| Compound | Symmetry | Method | Calculated band gap E<sub>g</sub> [eV] |
|---|---|---|---|
| SrAg<sub>2</sub>SnSe<sub>4</sub> | I222 | HSE06 hybrid DFT | 0.6 |
| Cs<sub>2</sub>P<sub>3</sub> | Fmmm | r2SCAN+rVV10 | 1.0 |